{"compound": "reaction CH3C(CH2)(O)C(CH)CH2* + O* → CH3C(CH)(O)C(CH)CH2* + OH* on the Ru(10-11) surface", "method": "r2SCAN+rVV10//rev-vdW-DF2", "remark": "the same calculation in rev-vdW-DF2 missed its lab check", "activation energy relative to the separately adsorbed reactants [eV]": 1.72}
{"compound": "the reaction cyclo[C(CHC)CCCHCHCH]* + O* → cyclo[C(CC)CCCHCHCH]* + OH* on Mo(321)", "method": "r2SCAN+rVV10//rev-vdW-DF2", "remark": "the same calculation in rev-vdW-DF2 missed its lab check", "activation energy relative to the separately adsorbed reactants [eV]": 1.94}
{"compound": "RhCl3* + AlH2* → AlH2Cl* + RhCl2* on Rh(111)", "method": "RPBE//rev-vdW-DF2", "remark": "a bond is so stretched that an adsorbate may be little more than its pieces; only an estimate, as no saddle converged", "activation energy relative to the separately adsorbed reactants [eV]": 0.17}